DFT results

compound	symmetry	system	method	remark	result
tetragonal Cu$_{3}$YSr$_{2}$O$_{6}$	P4/mmm	-	DFT-PBEsol	-	density of states within about 0.4 eV of the Fermi energy 0.268 states/eV per atom; Hill shear modulus 46.05 GPa; VRH-averaged elastic modulus E 122.4 GPa; elastic tensor component C$_{11}$ 252.4 GPa; elastic tensor component C$_{12}$ 104.4 GPa; elastic tensor component C$_{13}$ 53.46 GPa
trigonal TaTiC	P3m1	-	PET-OMat-S (machine-learned potential)	doubtful: the cell is unstable against strain in DFT	elastic tensor component C$_{44}$ 53.43 GPa; ν$_{VRH}$ 0.302; polycrystalline longitudinal sound velocity 5.461 km/s; isotropic aggregate V$_{S}$ 2.909 km/s; Debye temperature Θ$_{D}$ from the average sound velocity 405.9 K
monoclinic ScKRbSbTe$_{4}$	P2/m	-	DFT (r2SCAN)	-	avg. distance from K to its 6 NNs 3.627 Å; avg. distance from Rb to its 6 NNs 3.564 Å
hexagonal Ga$_{5}$RhZr$_{3}$	P$\bar{6}$2m	-	DFT-PBEsol	-	compression modulus 139 GPa
Co$_{2}$Fe$_{2}$Ge	-	(0001) surface slab, film thickness ~12 Å, plane indexed on the ordered lattice	DFT-PBEsol	-	net magnetic moment μ 1.51 μB per atom
trigonal Pt$_{3}$Sn$_{2}$S$_{3}$Se$_{7}$	P3m1	neutral native platinum interstitial, vs. pure elements, 45 atoms/cell	PET-MAD-S 1.6 (machine-learned potential)	doubtful: it includes the strain energy of another functional's geometry	defect formation enthalpy ΔH$_{f}$ 1.19 eV
Sc2ZrGaN	P4/mmm	neutral Zr vacancy, 30-atom cell, from the pure elements	PET-OMAD-S (machine-learned potential)	-	defect formation enthalpy ΔH$_{f}$ 1.80 eV
monoclinic WZrPdSe$_{6}$	Cm	freestanding sheet, number of layers: 1	r2SCAN+SOC	doubtful: it includes the strain energy of another functional's geometry	heat of formation -0.68 eV/atom
tetragonal BiAgRb$_{2}$Cl$_{6}$	I4/m	-	DFT (LDA)	doubtful: it includes the strain energy of another functional's geometry	heat of formation -1.52 eV/atom
rhombohedral InZnRhSr	R3m	platinum on the rhodium site, 1 in every 8 substituted	HISS	-	density of states within about 0.4 eV of the Fermi energy 0.435 states/eV per atom
CaSn2Te3	P-3m1	(10-10) surface, 11.6 Å film	r2SCAN+rVV10	-	theoretical minimum direct band gap 0.771 eV
rhombohedral Al$_{4}$Co$_{2}$Ir	R$\bar{3}$m	(0001) slab, d$_{slab}$ = 19.4 Å	DFT-PBEsol	-	density of states within about 0.2 eV of the Fermi energy 0.591 states/eV per atom